compound  symmetry  method  result
tetragonal CsRb<sub>2</sub>HgH<sub>5</sub>  I4/mcm, No. 140  r2SCAN shifted to the HSE06 gap  ordinary index n<sub>o</sub> at 589 nm (E ⊥ c) 1.82; n (E ∥ c, λ = 589 nm) 1.85
monoclinic CaMoSiO<sub>5</sub>  C2/c, No. 15  r2SCAN+U shifted to the HSE06 gap  n (E ∥ c, λ = 589 nm) 1.09; RI at 589 nm (along b) 1.94; refractive index n at 589 nm for polarisation normal to (100) 1.96